Computed values

low-density amorphous InGaZnO$_{4}$ (4.75 g/cm³), Zn atom (neighbours O at 1.84, 1.90 and 1.95 Å; nearest metal In at 2.89 Å; 2.28 Å from the defect) at an O vacancy (charge +2; the missing O was bonded to 1 In, 1 Ga and 1 Zn; nearest metals Zn at 2.3 Å, In at 3.3 Å, Ga at 3.3 Å and In at 3.6 Å); HSE06 on r2SCAN geometries (remark: such values missed their lab check; a learned potential made the glass); ⁶⁷Zn quadrupole coupling C_Q (eQV_zz/h) 52.9 MHz; electric-field-gradient (EFG) asymmetry η 0.49